Computed values

Sc7Au2S2 in Imm2 by r²SCAN => 11 component of the elastic stiffness tensor in Voigt notation 132 GPa, 12 component of the elastic stiffness tensor in Voigt notation 75.7 GPa, 13 component of the elastic stiffness tensor in Voigt notation 66.3 GPa, 22 component of the elastic stiffness tensor in Voigt notation 156 GPa, 23 component of the elastic stiffness tensor in Voigt notation 55.7 GPa, 33 component of the elastic stiffness tensor in Voigt notation 125 GPa
La8YMg2 in C2/m, No. 12 by r²SCAN => 44 component of the elastic stiffness tensor in Voigt notation 18.2 GPa, 55 component of the elastic stiffness tensor in Voigt notation 8.6 GPa, 66 component of the elastic stiffness tensor in Voigt notation 21.1 GPa, 15 component of the elastic stiffness tensor in Voigt notation -6.4 GPa, 25 component of the elastic stiffness tensor in Voigt notation 9.8 GPa, 35 component of the elastic stiffness tensor in Voigt notation -0.9 GPa
CuIn5Se8 in C2 by r2SCAN+rVV10 => 11 component of the elastic stiffness tensor in Voigt notation 69.0 GPa, 12 component of the elastic stiffness tensor in Voigt notation 29.0 GPa, 13 component of the elastic stiffness tensor in Voigt notation 11.3 GPa, 22 component of the elastic stiffness tensor in Voigt notation 49.4 GPa, 23 component of the elastic stiffness tensor in Voigt notation 28.0 GPa, 33 component of the elastic stiffness tensor in Voigt notation 68.5 GPa
LaPdF6 in P-1, No. 2 by r²SCAN => 11 component of the elastic stiffness tensor in Voigt notation 137 GPa, 12 component of the elastic stiffness tensor in Voigt notation 38.1 GPa, 13 component of the elastic stiffness tensor in Voigt notation 42.4 GPa, 22 component of the elastic stiffness tensor in Voigt notation 67.2 GPa, 23 component of the elastic stiffness tensor in Voigt notation 41.1 GPa, 33 component of the elastic stiffness tensor in Voigt notation 95.4 GPa